crystal, symmetry, theory, screening wavenumber [Å⁻¹]
AlTe, P63/mmc, a fit to the RPA's screening (on r²SCAN's bands), 1.13